Simulation summary

Calculations on an In atom (with a share of the trapped electrons; neighbours O at 2.16, 2.22, 2.24, 2.27 and 2.36 Å; nearest metal Ga at 2.76 Å; 4.39 Å from the defect) at interstitial H (charge -1; as a hydroxyl; nearest metals Zn at 2.3 Å, Zn at 2.5 Å, In at 2.6 Å, In at 2.6 Å and Ga at 3.0 Å) in melt-quenched amorphous InGaZnO₄ (quench rate 3 K/ps) with r2SCAN ΔSCF (remark: not checked against measurements; a learned potential made the glass; it may ionize in a larger cell; metals trap two of the electrons, and in HSE06 such forms are almost never as stable as charge +1; without the cell's charged background, about 0.2 eV higher per unit of positive charge) yield a core-level In 3d binding-energy shift (relative to its element's mean in the defect-free film) of -1.03 eV.